{"compound": "β-Si3N4(10-10) with surface densities of 4.5 nm⁻² for NH2 and 4.5 nm⁻² for NH", "system": "band of the antisymmetric N-H stretch of hydrogen-bonded NH2 bonded to Si (6 modes per cell), in-plane cell area of 1.3 nm²", "method": "HSE06-D3(BJ)", "remark": "not checked against measurements", "surface-normal component of the infrared intensity per cell [km/mol]": 1.4}
{"compound": "α-cristobalite SiO2(101) with 4.9 single silanols per nm²", "system": "band of the scissor of SiH2 bonded to I and O (one mode per cell) at the reacting site after the step O-H* + SiH2I2 → O-SiH2I* + HI, 1.6 nm² cell", "method": "rev-vdW-DF2", "remark": "not checked against measurements; the product may have lower forms", "surface-normal component of the infrared intensity per cell [km/mol]": 8.1}
{"compound": "otherwise hydrogen-saturated 2×1 silicon (001) surface", "system": "band of the umbrella of SiH3 bonded to Ge (one mode per cell) at the reacting site after the step SiH3Cl(g) → SiH3* + Cl* (at the two atoms of one dimer (bare Ge and bare Ge)), in-plane cell area of 2.4 nm²", "method": "GGA-PBEsol", "remark": "not checked against measurements; the product may have lower forms", "surface-normal component of the infrared intensity per cell [km/mol]": 110}